orthorhombic InGaAlSb3 [Imm2] | PET-MAD-S 1.6+D3(BJ) (machine-learned potential) | formation enthalpy -0.20 eV per atom
(1 0 0)-oriented monoclinic CoCu2 surface [C2/m], 6.1 Å thin film | PBEsol | density of states N(E) averaged over approximately E_F ± 0.2 eV 1.122 states/eV per atom | spin polarization ratio near the Fermi energy -68.18 % | maximum site-projected spin moment 1.569 μ_B